First-principles data

Q: What does DFT-PBEsol give for monoclinic CdMg2Te4Zn [Pm]?
A: The static dielectric constant κ is 9.5.

Q: What does DFT-PBE give for Li2NbBiO6 [R-3]?
A: The static dielectric constant κ is 45.2.